Calculated properties

At the r2SCAN+rVV10 level, a surface Ti atom (bonded to 5 N, and to Cl of the adsorbate; 0.1 Å below the adsorbate-free surface's top heavy atom; one of 3 alike) beside intact adsorbed SiMeCl3 on TiN(100) (clean surface) (at a coverage of 0.86/nm²) (remark: at best metastable, as a reacted form is lower) shows a shortest Ti–N bond length of 2.01 Å, a distance from Ti to its farthest bonded N neighbor of 2.27 Å and a Ti–Cl bond length to the adsorbate of 2.52 Å.